gaseous InMeI2, name: diiodo(methyl)indium by G0W0@ωB97X-D3(BJ)//ωB97X-D3(BJ) (remark: not checked against measurements) => binding energy of occupied level 2 (counted from the highest, with levels of like energy grouped) 9.6 eV, binding energy of occupied level 3 (counted from the highest, with levels of like energy grouped) 9.7 eV, binding energy of occupied level 4 (counted from the highest, with levels of like energy grouped) 10.1 eV, binding energy of occupied level 5 (counted from the highest, with levels of like energy grouped) 10.7 eV, binding energy of occupied level 6 (counted from the highest, with levels of like energy grouped) 10.9 eV, binding energy of occupied level 7 (counted from the highest, with levels of like energy grouped) 13.8 eV
amorphous In-Ga-Zn oxide (In:Ga:Zn = 3:1:1), O atom (neighbours Zn at 1.91 Å (which has 4 O), In at 2.04 Å (4 O), In at 2.11 Å (5 O); 2.33 Å from the defect) at an O vacancy (charge 0; the missing O was bonded to 2 In and 2 Zn; nearest metals Zn at 1.5 Å, In at 1.9 Å, In at 2.3 Å, Zn at 2.3 Å and Zn at 3.5 Å) by HSE06 ΔSCF on r²SCAN geometries (remark: not checked against measurements; a learned potential made the glass; it may ionize in a larger cell) => core-level O 1s binding-energy shift (relative to its element's mean in the defect-free film) 0.16 eV
isolated Mn adatom on Pt(111) under 3% biaxial compressive strain by r²SCAN+rVV10 (remark: not checked against measurements) => hopping diffusion barrier in the easiest direction 0.130 eV
amorphous Ga-Zn oxide (Ga:Zn = 2:1), O atom (neighbours Ga at 1.88 Å (which has 4 O), Ga at 1.91 Å (4 O), Ga at 1.91 Å (4 O); 2.65 Å from the defect) at interstitial H (charge -1; as H on metal; nearest metals Zn at 1.7 Å, Zn at 1.7 Å, Ga at 2.5 Å, Ga at 3.1 Å and Ga at 3.3 Å) by LAK on r²SCAN geometries (remark: such values missed their lab check; a learned potential made the glass; usually not the lowest form at this charge; includes a lasting rearrangement of the glass) => quadrupole coupling C_Q of ¹⁷O 5.97 MHz, field-gradient asymmetry η 0.31